Computed values

| crystal | symmetry | system | theory | remark | result |
|---|---|---|---|---|---|
| Si(100)-(2×1) surface with every surface dimer terminated by one Cl per atom | - | etch step (*Ge)SiCl3 + HCl(g) → *GeH + SiCl4(g) (HCl breaking the last Si-Ge back bond; once the site has reacted with 2 Cl2; Ge in place of two of the site's Si neighbours), 1.18 nm² surface cell | RPBE//r²SCAN+rVV10 | not checked against measurements; includes the strain of a crowded layer; other bonds change too | reaction energy (from the separated reactants to the separated products) -4.00 eV; reaction energy (from the separated reactants to the adsorbed products, before desorption) -3.76 eV; desorption energy of the gaseous product -0.23 eV |
| transition state of the gas-phase ligand exchange Ni(CH2CHCH2)Cp + Al(CH3)3 → Ni(CH3)Cp + Al(CH2CHCH2)(CH3)2 | - | singlet pathway, elementary step 1 of 2 | ωB97X-D3(BJ) | spin-contaminated | Al-C distance (bond that the reaction forms) 2.28 Å; Al-C Mayer bond order (bond that the reaction forms) 0.42 |
| Zr-doped rutile TiO2 (1 Zr replacing Ti in 8 formula units) | - | (110) film, 0% epitaxial strain, C2/m structure | r²SCAN+rVV10 | not checked against measurements; for one orientation of the dopants | effective coordination number of Zr 6; largest displacement of Zr from its ideal site 0.00 Å; largest displacement of O from its ideal site 0.13 Å |
| GaN(10-10) with coadsorbed OH and H, one on each first-layer Ga and N atom, respectively | - | - | r²SCAN on r²SCAN+rVV10 geometries | - | electronic dielectric constant (in the middle of a thin slab, along its normal) 5.3 |
| Al3Ta | I4/mmm | interstitial N, D022 structure | DFT (r2SCAN) | not checked against measurements | formation energy relative to that of N's most stable site (extreme Al-rich limit, where a native defect costs no energy) 1.39 eV; formation energy relative to that of N's most stable site (extreme Ta-rich limit, where a native defect costs no energy) 0.00 eV; formation energy relative to that of N's most stable site (chemical potentials midway between their two extremes) 0.16 eV |
| Y in place of Hf at the head-to-tail 90° domain wall on (011) in polar orthorhombic (Pca21) Hf0.5Zr0.5O2 | - | a twin that exchanges b and c, by the operation (a,c,b), cations ordered in planes that alternate along a, charge -1, defect at (0, 0, 0) of the non-polar parent's cell, one defect per 75 Å² of wall | HSE06 on r²SCAN+rVV10 geometries | not checked against measurements; the periodic cell distorts the wall's potential step; uncorrected for its images' field, which can attract the wall | size of its energy difference between the two domains 0.000 eV |
| YRh3Si2 | P6/mmm, #191 | r2SCAN-optimized geometry | LAK + Boltzmann transport with a constant mean free path | the same calculation in r2SCAN missed its lab check; so anisotropic that a polycrystal's value can lie far from the mean | ordinary weak-field Hall coefficient at 295 K (negative if electron-like) (field along a) 0.254 ×10⁻¹⁰ m³/C; ordinary weak-field Hall coefficient at 295 K (negative if electron-like) (field along c) -11.3 ×10⁻¹⁰ m³/C; ordinary weak-field Hall coefficient at 295 K (negative if electron-like) (averaged over directions) -3.61 ×10⁻¹⁰ m³/C |
| amorphous In-Zn oxide (In:Zn = 1:3) | - | O atom (neighbours Zn at 1.99 Å (which has 4 O), In at 2.06 Å (4 O), In at 2.18 Å (5 O), In at 2.44 Å (5 O); 2.7 Å from the defect) at an O vacancy (charge 0; the missing O was bonded to 2 In and 1 Zn; nearest metals Zn at 1.6 Å, In at 1.9 Å, In at 2.3 Å, Zn at 2.7 Å and Zn at 3.1 Å), 1 eV broadening, energy scale calibrated to ZnO's measured peak | LAK with a full core hole on r²SCAN geometries | not checked against measurements; a learned potential made the glass; it may ionize in a larger cell | peak cross-section of the O K-edge absorption (the only peak) 1.07 Mb |
| OH* + * → H* + O* on Ru(10-11), with * a surface site | - | - | RPBE//rev-vdW-DF2 | - | activation barrier from the adsorbed reactant 0.74 eV |
| wurtzite InN | P63mc | Si on N's site, with the pure elements as reservoirs | rev-vdW-DF2 with HSE06 band edges | an unsure finite-size correction; not checked against measurements | formation energy with Fermi level in mid gap 0.56 eV; most stable charge with Fermi level in mid gap 4 e |
| rutile TiO2 with 2 In for Ti and 2 interstitial H in 8 formula units | - | lowest arrangement found, stress-free, space group Ima2, the ideal rutile cell's axes a ≤ b | PBEsol on r²SCAN+rVV10 geometries | not checked against measurements | mean Born effective charge of O along a -2.66 e; mean Born effective charge of O along b -2.66 e; mean Born effective charge of O along c -2.92 e; mean Born effective charge of H along a 0.54 e; mean Born effective charge of H along b 0.54 e; mean Born effective charge of H along c 0.41 e |
| a single Cu adatom at a close-packed step of Mo(110) | - | - | transition-state theory on r²SCAN+rVV10 | this method missed its lab check on barriers; the slab's magnetism may be an artefact | rate per path of hopping on the terrace (25 °C) 4.6e+07 s⁻¹; rate per path of hopping on the terrace (100 °C) 3.5e+08 s⁻¹; rate per path of hopping on the terrace (250 °C) 3.4e+09 s⁻¹; rate per path of hopping on the terrace (400 °C) 1.2e+10 s⁻¹ |
| gas-phase ion-pair formation e⁻ + Si(NMe2) → Si⁺ + NMe2⁻ + e⁻ | - | - | r²SCAN-D4//ωB97X-D3(BJ) | not checked against measurements | thermochemical threshold energy at 0 K 11.69 eV |
| ion-pair production in the gas phase (e + TiF2(NH2) → TiF(NH2)⁺ + F⁻ + e) | - | - | CCSD(T)//ωB97X-D3(BJ) | not checked against measurements | thermochemical threshold energy at 0 K 10.33 eV |
| tetragonal (P42/nmc) Hf0.5Zr0.5O2 with Sc on 6.25% of the cation sites and compensating vacancies on 1.56% of the O sites | - | clamped to the polar phase's (001) plane at -3% biaxial strain, in its own lowest orientation, one quasi-random Hf15Zr15Sc2O63 cell | r²SCAN+rVV10 | - | mean Born effective charge of Sc 3.97 e; mean Born effective charge of Hf 5.29 e; mean Born effective charge of Zr 5.40 e; mean Born effective charge of O -2.67 e |
| a-InGaZnO (In:Ga:Zn = 3:2:1) | - | In atom (bonded to 5 O; to 6 O without the defect; 3.15 Å from the defect) at an O vacancy holding two H (charge +2; as one H on metal and a hydroxyl; the missing O was bonded to 2 In, 1 Ga and 1 Zn; nearest metals Ga at 1.9 Å, Zn at 2.4 Å, In at 2.7 Å, In at 3.0 Å and In at 3.7 Å) | DFT (r2SCAN) | not checked against measurements; a learned potential made the glass; without the cell's charged background, about 0.2 eV higher per unit of positive charge; with the core hole its sign may differ | initial-state In 1s binding-energy shift (relative to its element's mean in the defect-free film) 0.51 eV; initial-state In 1s binding-energy shift (relative to the same atom without the defect) 0.42 eV |